First-principles data

InSBr (space group R3m), (11-26) surface
functional: r²SCAN+rVV10
surface formation energy: 0.45 J/m2

CuMgInTe3 (space group Cm), (010) surface
functional: r²SCAN+rVV10
surface formation energy: 0.46 J/m2

TaWSe4 (space group P2/m, No. 10), (001) face
functional: r²SCAN+D4
vacuum work function: 4.85 eV

Lu15IrO24 (space group R-3, No. 148)
functional: G₀W₀@r²SCAN, before the exciton
one-shot GW bandgap before subtracting the exciton binding energy: 3.89 eV

FeNi15Ga2Sb2 (space group R-3m, No. 166)
functional: r²SCAN
density: 9.42 g cm⁻³
decomposition energy (negative if stable): 31 meV/atom
cohesive energy of the solid: 4.42 eV atom⁻¹
electronic density of states at the Fermi level N(E_F): 0.59 per eV per atom

La4Cu3WO12 (space group P2_1/c, No. 14)
functional: r²SCAN+U
V/N: 12.9 Å3/atom

BaCaBi6 (space group Fm-3m, No. 225)
functional: r²SCAN
magnetic moment per atom: 0.00 μ_B/atom

Al5Si4C4N5 (space group P3m1, No. 156)
functional: r²SCAN+rVV10
Young's modulus: 380 GPa

LaBiO3 (space group R3c, No. 161)
functional: r²SCAN
V/N: 17.1 Å3/atom

Na4CuCl5 (space group C2/m)
functional: r²SCANh
calculated energy gap: 4.34 eV

Hg4CdTe5 (space group P3m1, No. 156), (11-20) face
functional: r²SCAN+rVV10
surface formation energy: 0.25 J/m2

Lu3SeS (space group P4/nmm, No. 129)
functional: r²SCAN+D4
E_form: -1.53 eV atom⁻¹